1. V2O5 [P4/n], temperature: 900, bands: hse06, carriers: electrons, doping: 19: phonons at Γ and the response to a field (r²SCAN+rVV10) static permittivity, as AMSET was given it 43.1, polar phonon's effective energy 90 meV